| compound | space group | system | theory | remark | result |
|---|---|---|---|---|---|
| monoclinic MgTi₂O₂(PO₄)₂ | P2₁/c | oxygen monovacancy, at (0.23, 0.16, 1.0), Wyckoff 4e, for the growth condition that minimizes the defect's E_f | r2SCAN with HSE06 band edges | further charges may be stable | formation energy with Fermi level in mid gap -0.56 eV |
| AlN | - | nitrogen monovacancy | DD-RSH-CAM | - | zero phonon line (electron capture at charge +2) 4.88 eV; relaxation energy (electron capture at charge +2) 1.16 eV; mean phonon energy (electron capture at charge +2) 59 meV; lower bound on the Huang Rhys factor (electron capture at charge +2) 19.5; classical barrier to nonradiative capture (electron capture at charge +2) 2.98 eV; emission peak if radiative (electron capture at charge +2) 3.72 eV |
| ludwigite-type Ni₂FeO₂(BO₃) | - | (111) surface plane, terminated by FeO (out of FeO₂B), with O, OB (out of FeO₂B) and Ni₂O₄ beneath | r2SCAN+U | - | filled surface states above valence top 0.16 eV; empty surface states below conduction bottom 0.79 eV; tensile surface stress averaged over directions 0.5 N/m |
| monoclinic Ba₃Bi₂Se₆ | C2/m | selenium monovacancy, Wyckoff position 4i (0.19, 0, 0.25), at the chemical potential limit that most favours the defect | r2SCAN+rVV10 with HSE06 band edges | further charges may be stable | formation energy with Fermi level at valence band top (charge +2) -1.66 eV; formation energy with Fermi level at valence band top (charge +1) -0.43 eV; formation energy with Fermi level at valence band top (charge 0) 0.80 eV |
| SrIr4B4 | P42/n | (130) surface, ending in B over B and Ir | r2SCAN | - | surface energy 1.54 J/m² |
| baddeleyite-type HfO₂ | - | defect pair of fluorine at an interstitial site and calcium at the hafnium position | HSE06 | Ca_Hf–F_i(-1) can rearrange into a lower defect; the host may rearrange around Ca_Hf–F_i(-1); Ca_Hf–F_i can rearrange into a lower defect | net spin moment (charge -1) 0 μB |
| orthorhombic FeOTe | Pmma | (010) surface plane, Te-terminated, with FeO beneath | r2SCAN+rVV10 | - | work function 4.95 eV |
| Ca4Ir | I41/amd | (110) surface, ending in 2 Ca over Ir | r2SCAN | - | tensile surface stress averaged over directions 0.3 N/m |
| monoclinic Sc₂Se₃ | C2/m | scandium self-interstitial, Δμ at the growth limit of lowest defect ΔH_f | r2SCAN with HSE06 band edges | further charges may be stable | formation energy with Fermi level at valence band top (charge +3) -3.49 eV; formation energy with Fermi level at valence band top (charge +2) -2.20 eV; formation energy with Fermi level at valence band top (charge +1) -0.85 eV; formation energy with Fermi level at valence band top (charge 0) 0.54 eV |
| tetragonal ordered ZnSe₀.₅S₀.₅ | P4̄m2 | sulfur self-interstitial | r2SCAN with HSE06 band edges | - | unpaired electrons (charge +1) 1; unpaired electrons (charge 0) 0.00; unpaired electrons (charge -2) 0.00 |
| BiMn(AsO4)2 | Imm2 | - | r2SCAN | - | states at Fermi level with spin-orbit coupling 0.25 per eV per atom |
| orthorhombic ZrTa₂C₃ | Immm | (001) surface plane, terminated by a half layer of ZrC, with TaC beneath | r2SCAN | - | tensile surface stress averaged over directions 2.6 N/m |